formula & symmetry & method & calculated band gap E_g [eV] \\
\hline
antifluorite K2Se & - & HSE06 hybrid DFT & 3.06 \\
Ca1 F6 Th1 & P321 & HSE06 hybrid DFT & 7.82 \\
MoO3·H2O & Cc & r2SCAN+D4 & 1.89 \\
Na2Ni3S4 & P1 & HSE06 hybrid DFT & 1.54 \\
Ag2 Ca1 Cd1 Cl6 & R-3 & HSE06 hybrid DFT & 4.14 \\
Al(SH)S & Pm & r2SCAN+D4 & 4.09 \\
Tl2Pb(SeO4)2 & R-3m & HSE06 hybrid DFT & 4.86 \\
Al1 Li2 S4 Tl1 & Pmn21 & HSE06 hybrid DFT & 2.66 \\